[HSE06@PBE] monoclinic In5GaTe2Se4 in Cm, no. 8: calculated smallest direct gap = 0.552 eV
[RPBE+D3] CrB-type BaPb (remark: doubtful: it includes the strain energy of another functional's geometry): E_f = -0.5 eV atom⁻¹ [lab value: formation enthalpy = -36 kcal/mol (298 K)]
[GGA-PBEsol] rhombohedral TaCu in R-3m, no. 166: unit-cell parameter a = 2.760 Å, c = 13.69 Å, density ρ = 13.48 g/cm^3, ⟨dNN⟩ = 2.760 Å, minimum nearest-neighbour distance = 2.760 Å
[GGA-PBE] alpha-PbO in P4/nmm, sheet, 4 layers: conduction band minimum below the vacuum level = 2.6 eV